First-principles data

| crystal | symmetry | case | method | remark | result |
|---|---|---|---|---|---|
| a Si dangling bond (backed by two Si and one O) near the interface of Al2O3 on Si(001) | - | 0.6 Å into the Si from interface 1, the upper (001) face of Si against Al2O3, total charge 0, reaction: among the atoms of Si-H + HCl, a step that breaks Si-H and O-H and forms Si-Cl, Al-O and H-H | r²SCAN | one path at one site in one model; the products have a lower arrangement; not checked against measurements | relative energy of the final state (zero = neutral passivated site alone + HCl gas) 0.47 eV |
| amorphous Ga-Zn oxide (Ga:Zn = 2:1) | - | O atom (of a hydroxyl; neighbours Ga at 1.93 Å (which has 4 O), Ga at 1.95 Å (4 O); H at 0.973 Å; 0.97 Å from the defect) at an O vacancy with two H 3.4 and 5.8 Å away (charge +2; as one H on metal and a hydroxyl; the missing O was bonded to 2 Ga and 1 Zn; the metals nearest to the vacant site are Ga at 1.7 Å, Ga at 2.0 Å, Zn at 2.2 Å, Ga at 3.3 Å and Zn at 3.4 Å) | r²SCAN ΔSCF | a learned potential made the glass; includes a lasting rearrangement of the glass; without the cell's charged background, about 0.2 eV higher per unit of positive charge | ΔE_B(O 1s) with respect to the pristine-film O average 2.17 eV |
| hafnium oxide (HfO2) | Pca2_1 | (F_O + F_O) complex, charge +1, spin 1/2, on the O site with 3 Hf at a mean 2.10 Å and the O site with 3 Hf at a mean 2.10 Å, about C1 symmetry, nucleus: Hf with 7 O at 2.05 to 2.23 Å, 3.34 Å from the atom with the most spin | PBEsol on HSE06 geometries | this charge is never the stable one; the electron may be partly the host's own | integrated spin magnetization in the atom's Voronoi volume 0.024 electrons |
| clean rutile SnO2(110) surface | - | etch step *SnF + HF(g) → *SnF-F + H (on 1 O) (HF splitting its H-F bond; once the site has reacted with 1 HF), 1.29 nm² surface cell | r²SCAN+rVV10 | sensitive to the slab's thickness | d(Sn–F) of the new bond in the product 2.03 Å |
| amorphous In-Zn mixed oxide with a molar In-to-Zn ratio of 5:1 | - | O atom (bonded to 4 In; 2.96 Å from the defect) at an O vacancy holding one H (charge -1; as H on metal; the missing O was bonded to 3 In; nearest metals In at 1.8 Å, In at 2.1 Å, In at 2.4 Å, In at 3.4 Å and In at 3.6 Å) | LAK on r²SCAN geometries | such values missed their lab check; a learned potential made the glass; it may ionize in a larger cell; metals trap two of the electrons, and in HSE06 such forms are almost never as stable as charge +1 | NQCC C_Q for ¹⁷O 2.97 MHz |
| oxygen vacancy near the a-HfO2/a-In2O3 interface | - | d = 0.6 Å from interface 1 into a-In2O3, first shell 1 Hf / 2 In | HSE | one site in one model; a metastable level; the glass itself may hold the carrier; this method missed its lab check; includes rebonding | vertical transition level relative to the a-In2O3 valence band maximum, q = +1 → 0 2.77 eV; E_rel (q: +1 → 0, after the vertical transition) 0.87 eV; vertical transition level relative to the a-In2O3 valence band maximum, q = 0 → +1 0.79 eV; E_rel (q: 0 → +1, after the vertical transition) 1.11 eV; mass-weighted atomic displacement on charge capture or emission, ΔQ (+1/0) 5.2 amu^½ Å |
| diffusion of the interstitial H along the coincidence interface of NiAl(110) with O-terminated α-quartz SiO2(0001) | - | matched at 15:8 surface cells, rotated by 30°, SiO2 strained by 2.9% and 0.8% | GGA-PBEsol | the same calculation in r2SCAN missed its lab check; an idealized interface; some host atoms leave their sites in the lowest form | activation energy for migration along [1-10] 1.18 eV |
| gas-phase dissociative electron attachment e⁻ + Ti(NMe2)3(SMe) → Ti(NMe2)3⁻ + SMe | - | - | ωB97M-V//ωB97X-D3(BJ) | not checked against measurements; a ground state's spin is unsure | thermochemical threshold at 0 K 3.20 eV |
| V_O near the a-Al2O3/1L-MoS2 interface | - | 6.2 Å into the amorphous Al2O3 from interface 1, total charge 0, reaction: the O vacancy + H2 → 2 H on its cations | HISS | one path at one site in one model; may include a change elsewhere in the stack; the climb out of an intermediate well exceeds this barrier; more than one step, with one saddle converged; not checked against measurements | barrier for the forward reaction 0.19 eV |
| LiF surface with (100) orientation | - | ligand transfer F* + SiCl(CH3)3 → Cl* + SiF(CH3)3, which hands Cl to a top Li atom (originally bonded to 5 F), 1.18 nm² surface cell | transition-state theory on r²SCAN+rVV10 | this method missed its lab check on barriers; the products lie above the transition state | log10 of the rate constant (s⁻¹) from the adsorbed state at 150 °C -3.2; log10 of the rate constant (s⁻¹) from the adsorbed state at 250 °C -0.2; log10 of the rate constant (s⁻¹) from the adsorbed state at 350 °C 1.9 |
| amorphous Al2O3 bearing 7.2 OH groups per square nanometer | - | F atom (in a molecule with no bond to the surface; bonded to C; F-C 1.31 Å; one of 4 alike) of intact adsorbed hexafluorobutadiene, coverage = 0.90/nm2 | PBEsol ΔSCF on r²SCAN+rVV10 geometries | its lab check passed, but had no case like this; one small patch, and a learned potential made the glass; the surface is metastable, as it has a lower form | binding energy E_b of the fluorine 1s level with respect to the vacuum level of the surface without adsorbates (calibrated to one measured line) 693.34 eV |
| Si(100)-(2×1) passivated with one Br per dimer atom, in which 5.1 Br/nm² have been swapped for F | - | reaction Br(surface) + 1/2 F2(g) → F(surface) + 1/2 Br2(g), 1.18 nm² surface cell | RPBE//r²SCAN+rVV10 | r2SCAN+rVV10 missed its lab check on metals | coverage-averaged reaction energy, 0 → this coverage -2.50 eV |
| reaction Al(CH3O)* → Al* + CH3O* on Al-terminated D023-ZrAl3(110) | - | - | rev-vdW-DF2 | this method missed its lab check; the barrier may be far too high, as the top wasn't joined to the reactant; no saddle, as the path falls straight to the products | forward barrier on the proposed reaction coordinate, measured from the adsorbed reactant 0.26 eV |
| HfZrO4 | Pc | Ta on Hf's site next to Y on Hf's site, polar orthorhombic phase, Hf and Zr in alternate (001) planes, charge +1, spin 1/2, about C1 symmetry, nucleus: O with 1 Hf at 2.03 Å, 1 Zr at 2.14 Å, 1 O at 2.33 Å and 1 Y at 2.42 Å, 2.33 Å from the atom with the most spin | r²SCAN on HSE06 geometries | a lower, rearranged state exists | ¹⁷O quadrupolar coupling constant C_Q -5.79 MHz; integrated spin magnetization in the atom's Voronoi volume 0.368 electrons |
| polar o-Hf0.5Zr0.5O2 co-doped on the cation sublattice with Mg (6.25%) and Ta (12.5%) | - | zero external stress, one Hf13Zr13Ta4Mg2O64 SQS supercell, one domain, index 1 for the long axis and 3 for the polar axis, pointing along P relative to fluorite | GGA-PBEsol | not checked against measurements | 33 component of the piezoelectric strain tensor d -2.2 pm/V; 31 component of the piezoelectric strain tensor d -4.1 pm/V; 32 component of the piezoelectric strain tensor d -2.2 pm/V; 15 component of the piezoelectric strain tensor d -3.2 pm/V; 24 component of the piezoelectric strain tensor d 8.6 pm/V; substrate-clamped piezoelectric response d33,f along c -4.01 pm/V |
| aqueous-phase reaction between CH3C(O)OOH and SiH3(OH) forming CH3COOH and SiH2(OH)2 | - | pure water as a continuum only, non-dissociated solutes at 1 mol/L | PBE0-D3(BJ)/SMD//B3LYP-D4 | checked against only a few measurements | ΔG_rxn at 25 °C -436.2 kJ/mol |
| *AlH(CH3)2 → *Al(CH3)2 + *H on the Al/Ru-terminated RuAl(110) facet | - | - | RPBE//rev-vdW-DF2 | this method puts whole depositions too far uphill | reaction energy with each species adsorbed separately -0.05 eV |
| single Pt atom adsorbed on Cu(110) at a biaxial strain of −3% | - | - | GGA-PBEsol | not checked against measurements; the adatom is metastable, as it's lower once it enters or rearranges the surface | E_a for hopping along the fast-diffusion direction 0.487 eV; E_d (hopping, second easiest direction) 2.060 eV; barrier for replacement of a surface-layer atom by the adatom (exchange process) 0.172 eV |
| clean hexagonal La2O3(0001) slab | - | ordered monolayer of the thiol C10H5F17S (R-SH → RS* + H*, R = 1H,1H,2H,2H-perfluorodecyl, H* on a surface anion), 2.49 molecules/nm², 1 per cell | r²SCAN+rVV10 on rev-vdW-DF2 geometries | this kind of calculation missed its lab check; such changes were mostly too negative; includes a rearrangement of the surface | coating-induced work function change Δφ from the vacuum level shift under flat-band conditions 0.02 eV |
| 2H-MoS2 (space group P63/mmc) with O replacing 2.08% of the S atoms (7.7×10²⁰ cm⁻³) | - | bulk layered material, ordered neutral dopants, lattice constants fixed at pristine r2SCAN+rVV10 values, SOC neglected | LAK on r²SCAN+rVV10 geometries | not checked against measurements | impurity scattering potential for electrons (rms matrix element times cell volume) at q = 1.32 Å⁻¹ and 0.00 eV from the conduction band edge 40 eV Å³ |
| amorphous In-Ga-Zn-O (In:Ga:Zn = 1:3:6) | - | In atom (with a share of the trapped electrons; neighbours O at 2.16, 2.19, 2.24 and 2.27 Å; nearest metal In at 2.84 Å; 2.75 Å from the defect) at interstitial H (charge -1; as a hydroxyl; nearest metals Zn at 2.5 Å, Zn at 2.6 Å, In at 2.7 Å, In at 2.8 Å and In at 3.1 Å) | LAK ΔSCF on r²SCAN geometries | not checked against measurements; a learned potential made the glass; metals trap two of the electrons, and in HSE06 such forms are almost never as stable as charge +1; without the cell's charged background, about 0.2 eV higher per unit of positive charge | ΔE_B(In 3d) with respect to the pristine-film In average -0.14 eV |
| aqueous species Al(C6H15NO3)(H2O)5³⁺ | - | octahedral, singlet, ligand bound by 1 alcohol O, protonated at alcohol O ×2 and amine N; ligand, in any protonation state: triethanolamine | B3LYP-D4/C-PCM with 12 explicit outer waters | - | d_mean(Al–O_alc) 1.822 Å; average Al–O_w bond distance 1.924 Å; n_HB donated to outer-shell waters 10; number of H-bonds accepted from outer-shell waters 4 |
| cobalt (Co) | P6_3/mmc | free-standing (0001) nanofilm (thickness 0.79 nm), 4 atomic layers thick, top surface covered by an ordered fluorine overlayer at 9.6 atoms nm⁻², T = 300 K, current ∥ [1-100] | RPBE on rescaled PBEsol geometries | not checked against measurements; a lower magnetic state may have been missed | Sharvin conductance per width G_Sh/W at a Fermi-level offset of -0.2 eV 9.92 G₀/nm; Sharvin conductance per width G_Sh/W at a Fermi-level offset of -0.1 eV 9.73 G₀/nm; Sharvin conductance per width G_Sh/W at a Fermi-level offset of +0.1 eV 11.0 G₀/nm; Sharvin conductance per width G_Sh/W at a Fermi-level offset of +0.2 eV 11.5 G₀/nm |
| magnesium oxide (MgO) | - | Pt_Mg, spin state with total moment 1 μB for defect charge +1 and 2 μB for defect charge 0 | HISS | this method missed its lab check | transition level ε(0/+) measured from the VBM 3.87 eV; donor ionization energy (0/+) 3.94 eV |